Simulation summary

## In₇GaAs₅Sb₃ (space group R3m), Asᵢ⁰ defect, 48-atom cell
GGA-PBEsol results
remark: doubtful: it relaxed to a cell whose proportions differ from the given one's by over 8%
net spin magnetization integrated over the cell: 0.145 Bohr magnetons
maximum site-projected spin moment: 0.032 Bohr magnetons

## scandium gallium nitride (ScGaN₂) (space group R-3m), V(Sc)⁰ defect, 28-atom cell
GGA-PBEsol results
remark: doubtful
net spin magnetization integrated over the cell: 0.269 Bohr magnetons
maximum site-projected spin moment: 0.027 Bohr magnetons

## orthorhombic Cu₂ZnSiSe₄, Fe(Cu) defect, 1 in 8
GGA-PBEsol results
net spin magnetization integrated over the cell: 3.074 Bohr magnetons
maximum site-projected spin moment: 2.590 Bohr magnetons

## mercury zinc selenide (Hg₂Zn₃Se₅) (space group Cm), Fe(Zn) defect (site 1 of 3), 1 in 9
LDA results
remark: doubtful: the moment doesn't fit the electron count, so bands are partly filled on this k-mesh
net spin magnetization integrated over the cell: 4.222 Bohr magnetons
maximum site-projected spin moment: 3.515 Bohr magnetons

## 2H-AgAlO₂, Re(Al) defect, 1 in 8
GGA-PBEsol results
remark: doubtful: the moment doesn't fit the electron count, so bands are partly filled on this k-mesh
net spin magnetization integrated over the cell: 2.28 Bohr magnetons
maximum site-projected spin moment: 1.357 Bohr magnetons

## akimotoite (MgSiO₃), Fe(Si) defect, 25% Fe
AM05 results
net spin magnetization integrated over the cell: 1.999 Bohr magnetons
maximum site-projected spin moment: 1.738 Bohr magnetons

## MgLa₂GeO₆ (space group R-3), Zr(La) defect, 1 in 6
mTASK results
net spin magnetization integrated over the cell: 1 Bohr magnetons
maximum site-projected spin moment: 0.746 Bohr magnetons

## magnesium silver fluoride (Mg₂AgF₅) (space group Cmcm), V(F)⁰ defect (site 3 of 3), 48-atom cell
GGA-PBEsol results
remark: doubtful: the moment doesn't fit the electron count, so bands are partly filled on this k-mesh
net spin magnetization integrated over the cell: 0.889 Bohr magnetons
maximum site-projected spin moment: 0.096 Bohr magnetons

## tantalum niobium vanadium nitride (Ta₃Nb₂V₂N₇) (space group P3m1), Sn(Nb) defect (site 1 of 2), 12.5% Sn
GGA-PBEsol results
remark: doubtful
net spin magnetization integrated over the cell: 0.219 Bohr magnetons
maximum site-projected spin moment: 0.018 Bohr magnetons

## wurtzite-stannite Cu₂CdSiS₄, Sb(Si) defect, 1 in 4
GGA-PBEsol results
net spin magnetization integrated over the cell: 0.922 Bohr magnetons
maximum site-projected spin moment: 0.127 Bohr magnetons

## Ba2WO5 (space group Pnma), Li substituting for W, 1 in 4
r²SCAN results
net spin magnetization integrated over the cell: 1 Bohr magnetons
maximum site-projected spin moment: 0.372 Bohr magnetons

## iron cobalt indium nitride (FeCo₂InN) (space group P2/m), Al(Co) defect, 1 in 12
HSE12 results
remark: doubtful: the cells may be in different spin or electronic states, so their differences needn't come from the stated change
net spin magnetization integrated over the cell: 30.76 Bohr magnetons
maximum site-projected spin moment: 2.892 Bohr magnetons

## clinoenstatite-type MgGeO₃, B(Ge) defect, 12.5% B
GGA-PBEsol results
net spin magnetization integrated over the cell: 1 Bohr magnetons
maximum site-projected spin moment: 0.438 Bohr magnetons

## RbGeBr2I (space group P21/m), neutral I-on-Ge antisite, 30-atom cell
LDA results
net spin magnetization integrated over the cell: 0.996 Bohr magnetons
maximum site-projected spin moment: 0.187 Bohr magnetons

## scheelite-type YVO₄, Ge(V) defect, 1 in 4
r2SCAN+D3(BJ)-ATM results
net spin magnetization integrated over the cell: 1 Bohr magnetons
maximum site-projected spin moment: 0.147 Bohr magnetons

## double perovskite Sr₂InNbO₆ (space group P2₁/c), Zr(Nb) defect, 1 in 4
GGA-PBEsol results
net spin magnetization integrated over the cell: 0.928 Bohr magnetons
maximum site-projected spin moment: 0.082 Bohr magnetons